MACE-MPA-0+D3(BJ) (machine-learned potential) run on Na2Ba6BiAsO12 [R-3, #148] finished: wavenumber of the lowest-lying optical phonon at the Brillouin zone centre (negative if imaginary) = 78.51 cm⁻¹
PBEsol+D3(BJ) run on InAlPSb [P-4m2, #115] finished: wavenumber of the lowest-lying optical phonon at the Brillouin zone centre (negative if imaginary) = 42.82 cm⁻¹
GGA-PBEsol run on ordered Ge0.5Si0.5C [P3m1, #156], biaxially strained by +2.4% in the (11-20) plane finished: wavenumber of the lowest-lying optical phonon at the Brillouin zone centre (negative if imaginary) = 201.2 cm⁻¹
PET-MAD-S 1.6 (machine-learned potential) run on Ta3VO10 [Pm, #6], (100) biaxial strain, ε∥ = +1.5%, ε⊥ = 0 finished: wavenumber of the lowest-lying optical phonon at the Brillouin zone centre (negative if imaginary) = -195.1 cm⁻¹
GGA-PBE run on ordered In0.5Ga0.5As [P3m1, #156], in the unit cell of InGaP2 finished: wavenumber of the lowest-lying optical phonon at the Brillouin zone centre (negative if imaginary) = 22.75 cm⁻¹
GGA-PBEsol run on ThTi2O6 [C2/m, #12] finished: wavenumber of the lowest-lying optical phonon at the Brillouin zone centre (negative if imaginary) = 107.9 cm⁻¹, orientationally averaged electronic relative permittivity εr,∞ = 5.538, orientationally averaged refractive index in the long-wavelength limit = 2.353
SevenNet-l3i5 (machine-learned potential) run on Ge7C3 [Imm2, #44] (remark: doubtful: it relaxed to a cell whose proportions differ from the given one's by over 8%) finished: wavenumber of the lowest-lying optical phonon at the Brillouin zone centre (negative if imaginary) = 65.08 cm⁻¹
PBE+D3(BJ) run on ordered GaSb0.5As0.5 [P3m1, #156] finished: wavenumber of the lowest-lying optical phonon at the Brillouin zone centre (negative if imaginary) = 40.44 cm⁻¹